[HSE06] single O vacancy near where HfO2 meets the In-terminated (001) face of InP, 0.3 Å into the amorphous HfO2 from interface 1, the upper cation-terminated (001) face of InP against HfO2, at a site bonded to 1 Hf + 2 In (remark: one site in one model; one charge is only metastable; includes a wider rearrangement of the stack; not converged with the cell's size; a lower structure may be missing; this method missed its lab check): transition level above valence band of InP (+2/+1) = 2.03 eV, transition level below conduction band of InP (+2/+1) = -0.71 eV, transition level above valence band of amorphous HfO2 (+2/+1) = 3.79 eV, transition level below conduction band of amorphous HfO2 (+2/+1) = 1.76 eV, transition level above valence band of InP (+2/0) = 1.44 eV, transition level below conduction band of InP (+2/0) = -0.12 eV
[DD-r2SCAN] β-Ga2O3 (#12), v_O–S_O, in the lowest form on its migration path (remark: a rival form or path lies close; not checked against measurements): relaxation volume (charge 0) = 6.8 Å³
[LAK on r2SCAN geometries] amorphous oxide of In and Zn in the atomic ratio 1:5, Zn atom (neighbours O at 1.93, 2.02 and 2.02 Å; H at 1.67 Å; nearest metal Zn at 2.70 Å; 1.67 Å from the defect) at an O vacancy holding one H (charge 0; as H on metal; the missing O was bonded to 2 In and 1 Zn; nearest metals Zn at 2.0 Å, In at 2.1 Å, In at 2.6 Å, Zn at 2.8 Å and Zn at 3.0 Å) (remark: a learned potential made the glass; it may ionize in a larger cell; this form is never the stable one in HSE06): net s spin on the atom (in its PAW sphere) = 0.021 electrons, net p spin on the atom (in its PAW sphere) = 0.023 electrons, net d spin on the atom (in its PAW sphere) = 0.005 electrons
[r2SCAN ΔSCF on r2SCAN+rVV10 geometries] adsorbate-free Ni(111), C atom (in C2H5Zn; bonded to 3 H and C) of the adsorbed product of the step ZnEt2 → ZnEt* + Et*, coverage 1.20 per nm² (remark: not checked against measurements; the product may have lower forms; the hole is probably overscreened in this small cell; a charge-transfer final state, so the main line may lie higher): core-level C 1s binding-energy shift (relative to C bonded to 3 H and C in gaseous ZnEt2, after adding the adsorbate-free surface's work function) = -1.15 eV, final-state (screening) part of the C 1s shift (relative to C bonded to 3 H and C in gaseous ZnEt2, after adding the adsorbate-free surface's work function) = -1.77 eV